Computed values

Calculations on 1.4×10²¹ cm⁻³ Cd-doped InAlP2 (P-4m2 host, Al-site dopant fraction 12.5%) (non-SOC calculation, ordered alloy host at its undoped r2SCAN lattice constants, periodic neutral impurity array) with HSE06 on r2SCAN geometries (remark: not checked against measurements) yield an EV − EF (undoped host with the same number of holes in jellium) of 0.317 eV. Calculations on one triplet O2 molecule in amorphous phase of Y2Si2O7 (static, min.-energy site, 1 cell, d(center–nearest atom) = 2.36 Å in pristine glass, min. contact d(O···Y) = 2.55 Å) with r2SCAN+rVV10 (remark: a learned potential made the glass; the search can miss sites where the gas takes an electron or reacts) yield a Bader charge q_mol of the molecule of -0.14 e, a molecular spin population as a fraction of that of the isolated molecule of 0.94, a molecular bond length of 1.227 Å, a maximum atomic displacement of the glass of 0.35 Å and a deformation energy of the glass of 0.15 eV. With PBEsol, we obtain for zinc blende Zn0.67Mg0.33O with Al on 12.5% of the cation sites and compensating vacancies on 6.25% of the cation sites (stress-free, one quasi-random Zn23Mg16Al6O48 cell) (remark: not checked against measurements) a relative energy with respect to the wurtzite phase of 42.1 meV per formula unit. Calculations on the reaction NiCl2* + H* → NiCl* + HCl* on Si-terminated NiSi2(111) precovered with 7.8 H per nm² (surface cell area 1.15 nm²) with harmonic transition-state theory on optB88-vdW//rev-vdW-DF2 (remark: the same calculation in rev-vdW-DF2 missed its lab check on clean surfaces' barriers; the layer rearranges into a higher form than its reference, and a lower one may exist; it may split as it lands) yield a common logarithm of the rate constant of the forward reaction in s⁻¹ per site, at 200 °C and unit coverages of 1.4, a common logarithm of the rate constant of the forward reaction in s⁻¹ per site, at 300 °C and unit coverages of 3.5 and a common logarithm of the rate constant of the forward reaction in s⁻¹ per site, at 400 °C and unit coverages of 5.0. With r2SCAN+rVV10//rev-vdW-DF2, we obtain for the reaction Si3H8* → SiH3SiH2SiH2* + H* on Si-terminated MnP-type RhSi(011) (axes b < a < c) precovered with 4.4 PF3 per nm² (surface cell area 1.58 nm²) (remark: the same calculation in rev-vdW-DF2 missed its lab check on clean surfaces' barriers; the saddle has no imaginary mode on a rigid slab; the top lies below the separated reactants or products) a reverse reaction barrier with respect to separately adsorbed products of 0.65 eV. With RPBE on r2SCAN geometries, we obtain for a Pd-on-Zr substitution (Pd_Zr) in ZrC (Fm-3m) (chemical-potential range limited by precipitation of the pure elements or by vacancies forming spontaneously, without other compounds as competing phases) (remark: not checked against measurements) a heat of solution of bulk palladium at the Zr-rich limit of 4.26 eV and a heat of solution of bulk palladium at the C-rich limit of 3.39 eV. With binary-encounter-Bethe (BEB) theory on G0W0 levels//ωB97X-D3(BJ), we obtain for gaseous Cu(NH2)(acac) (name: (acetylacetonato)(amido)copper) (remark: not checked against measurements) a total ionisation cross section σ_ion for 70 eV electrons of 21.2 Å², a total ionisation cross section σ_ion for 100 eV electrons of 21.5 Å², a total ionisation cross section σ_ion for 200 eV electrons of 18.4 Å², a total ionisation cross section σ_ion for 500 eV electrons of 11.7 Å² and a total ionisation cross section σ_ion for 1000 eV electrons of 7.34 Å². Calculations on the intermediate in the aqueous cleavage of the Si-O bond of Si(OSiH3)2(O⁻)-OSiH3 (a cluster model of SiO2 in an alkali) by OH⁻ (3 further explicit waters, etchant at 1 mol/L, associative path; at this point: adduct) with ωB97M-V/SMD//B3LYP-D4 (remark: continuum solvation is poor at so high a charge) yield a Si(central)–O(leaving) Wiberg index of 0.46, an intrinsic atomic orbital partial charge on the central silicon atom of 1.80 e and an IAO-derived partial atomic charge on the O being displaced of -1.01 e. Calculations on one impact of a neutral 25 eV Ar atom on MgO(100) surface without adsorbates (incident along the normal, aimed at a point 0.1 Å from the highest Mg atom, on a line that passes 0.10 Å from Mg at the top and 0.09 Å from O 2.1 Å below the top, slab at 0 K, depths below the host's highest atom, negative above it) with r2SCAN molecular dynamics (remark: the total energy wasn't well conserved; one trajectory, not a mean) yield an E_kin,slab(t = 1.2 fs) of 0.00 eV, an E_kin,slab(t = 7.1 fs) of 0.00 eV, an E_kin,slab(t = 13 fs) of 0.00 eV, an E_kin,slab(t = 18.9 fs) of 0.01 eV, an E_kin,slab(t = 25.3 fs) of 1.69 eV and an E_kin,slab(t = 26.8 fs) of 4.22 eV. Calculations on aqueous Si–Ge hydrolysis (cluster: Si(GeH3)3-GeH3, model for: SiGe, reagent: H2O, assisting species: NH3) (with 3 extra explicit water molecules and 1 M etchant, via an associative route) with B3LYP-D4/C-PCM (remark: this method missed its lab check; ωB97M-V's barriers for Ge and SiGe are far above those from measured etch rates) yield a Gibbs free energy increase at 25 °C between the two points that define the ωB97M-V barrier of 105.2 kJ/mol. With r2SCAN+rVV10, we obtain for Ce-substituted Pca2₁ HfO2, 12.5% of cation sites ((001)-oriented film, ε = -2% (biaxial), one Hf28Ce4O64 special quasirandom structure, monodomain, x1 along the long cell axis, x3 along P referenced to fluorite) (remark: not checked against measurements) an elastic stiffness C11 of 439 GPa, an elastic stiffness C22 of 407 GPa, an elastic stiffness C33 of 427 GPa, an elastic stiffness C23 of 160 GPa, an elastic stiffness C13 of 151 GPa and an elastic stiffness C12 of 196 GPa. With r2SCAN, we obtain for an O atom (bonded to 3 In; 2.74 Å from the defect) at an O vacancy holding one H (charge +1; as H on metal; the missing O was bonded to 3 In; nearest metals In at 2.2 Å, In at 2.5 Å, In at 2.6 Å, In at 2.8 Å and Ga at 3.0 Å) in amorphous In-Ga-O with In:Ga = 3:1 (remark: such values missed their lab check; a learned potential made the glass) a NQCC C_Q for ¹⁷O of 5.56 MHz and an electric-field-gradient (EFG) asymmetry η of 0.27.